Within r²SCAN, CoFe<sub>7</sub>MnNi<sub>5</sub> (space group P4mm) is found to have a density of states within about 0.4 eV of the Fermi energy of 0.651 states/eV per atom, a spin polarisation of the electronic states near the Fermi level of -41.11 % and a maximum local spin moment of 2.936 Bohr magnetons. Within GGA-PBEsol, Li<sub>6</sub>S<sub>8</sub>SiW (space group P-42m) is found to have a density of states within about 0.4 eV of the Fermi energy of 0.459 states/eV per atom. Pt<sub>3</sub>SSe<sub>7</sub>Ti (space group Pm) (+2.4% uniaxial strain along [010], other dimensions held) was studied in DFT-LDA, where its density of states within about 0.4 eV of the Fermi energy equals 0.244 states/eV per atom. Within r²SCAN, Mo<sub>3</sub>Te<sub>8</sub>Zr (space group Pm) (+2.4% uniaxial strain along [001]) is found to have a density of states within about 0.4 eV of the Fermi energy of 0.486 states/eV per atom. Within GGA-PBE, FeMnNiPt (space group Pmm2) (+2% biaxial strain in the (010) plane) (remark: doubtful) is found to have a density of states within about 0.4 eV of the Fermi energy of 0.935 states/eV per atom, a maximum local spin moment of 3.539 Bohr magnetons, a strain energy of 4.256 meV/atom and a ⟨σ<sub>∥</sub>⟩ (tension positive) of 2.598 GPa. Within r2SCAN+rVV10, Pt<sub>2</sub>SSe<sub>3</sub> (space group P1) is found to have a density of states within about 0.4 eV of the Fermi energy of 0.177 states/eV per atom. Within r²SCAN, CuZn5O6 (space group Cm) (remark: doubtful) is found to have a density of states within about 0.4 eV of the Fermi energy of 0.176 states/eV per atom and a spin polarisation of the electronic states near the Fermi level of -91.31 %. Within r²SCAN, La2NiIn5Ga5 (space group I-4m2) (+0.8% biaxial strain in the (001) plane) is found to have a density of states within about 0.4 eV of the Fermi energy of 0.325 states/eV per atom. Cu6STe5 (space group Pmm2) (+1.5% biaxial strain in the (001) plane) was studied in DFT-LDA, where its density of states within about 0.4 eV of the Fermi energy equals 0.508 states/eV per atom. B<sub>5</sub>N<sub>8</sub>Sb<sub>3</sub> (space group P3m1) (on the lattice of Al3B5N8) was studied in DFT-LDA, where its density of states within about 0.4 eV of the Fermi energy equals 0.112 states/eV per atom. As<sub>4</sub>Cu<sub>12</sub>S<sub>13</sub> tennantite (+2% biaxial strain in the (001) plane, other dimensions held) was studied in GGA-PBEsol, where its density of states within about 0.4 eV of the Fermi energy equals 0.349 states/eV per atom, its strain energy equals 6.131 meV/atom and its ⟨σ<sub>∥</sub>⟩ (tension positive) equals 2.937 GPa. CGe<sub>6</sub>Si<sub>5</sub> (space group P3m1) (at 10 GPa) was studied in GGA-PBE, where its density of states within about 0.4 eV of the Fermi energy equals 0.105 states/eV per atom.